Ruddlesden–Popper Cs2PbI2Cl2 by r2SCAN+rVV10 -> magnetic moment per atom 0.0 Bohr magnetons per atom
orthorhombic BaThO3 (Imma) by r2SCAN+rVV10 -> magnetic moment per atom 0.0 Bohr magnetons per atom
monoclinic Na2MgTiS4 (P2) by DFT (r2SCAN) -> magnetic moment per atom 0.0 Bohr magnetons per atom
SrHfZrSnO6 (R3) by r2SCAN+rVV10 -> magnetic moment per atom 0.0 Bohr magnetons per atom
rhombohedral Pb2InTaO6 (R3) by hybrid DFT (HSE06) -> magnetic moment per atom 0.0 Bohr magnetons per atom
InCl (Fm-3m) by r2SCAN+rVV10 -> magnetic moment per atom 0.0 Bohr magnetons per atom
orthorhombic KF3 (Pnnm) by r2SCAN+rVV10 -> magnetic moment per atom 0.0 Bohr magnetons per atom
orthorhombic BaNbO2N (Pmma) by hybrid DFT (HSE06) -> magnetic moment per atom 0.0 Bohr magnetons per atom
rhombohedral NbReO6 (R3) by vdW-DF-cx -> magnetic moment per atom 0.0 Bohr magnetons per atom
Ti2Cu2SiP (Pmc21) by DFT (r2SCAN) -> magnetic moment per atom 0.0 Bohr magnetons per atom
orthorhombic MgAuIn (Pnma) by DFT (r2SCAN) -> magnetic moment per atom 0.0 Bohr magnetons per atom
tetragonal La2ThBe3Si3 (I41md) by r2SCAN+rVV10 -> magnetic moment per atom 0.1 Bohr magnetons per atom
cubic LiScIrGa (F-43m) by DFT (r2SCAN) -> magnetic moment per atom 0.0 Bohr magnetons per atom
trigonal Pt2InS3 (P-3m1) by DFT (r2SCAN) -> magnetic moment per atom 0.0 Bohr magnetons per atom
orthorhombic Hg4As2BrCl (Pmma) by r2SCAN+D4 -> magnetic moment per atom 0.0 Bohr magnetons per atom
cinnabar (HgS) (P3221) by r2SCAN+rVV10 -> magnetic moment per atom 0.0 Bohr magnetons per atom
orthorhombic RaTe2O5 (P212121) by DFT (r2SCAN) -> magnetic moment per atom 0.0 Bohr magnetons per atom
rhombohedral NaTlO2 (R-3m) by hybrid DFT (HSE06) -> magnetic moment per atom 0.0 Bohr magnetons per atom
H5O2F (P21) by r2SCAN+rVV10 -> magnetic moment per atom 0.0 Bohr magnetons per atom
monoclinic Be(N3)Br (C2/m) by r2SCAN+rVV10 -> magnetic moment per atom 0.0 Bohr magnetons per atom
cubic SrPb2O3 (P213) by DFT (r2SCAN) -> magnetic moment per atom 0.0 Bohr magnetons per atom
hexagonal Zr5Sb3Se (P63/mcm) by DFT (r2SCAN) -> magnetic moment per atom 0.0 Bohr magnetons per atom
trigonal Ba2AlSi3 (P3m1) by DFT (r2SCAN) -> magnetic moment per atom 0.0 Bohr magnetons per atom
tetragonal Ba2CaF6 (I4/mmm) by DFT (r2SCAN) -> magnetic moment per atom 0.0 Bohr magnetons per atom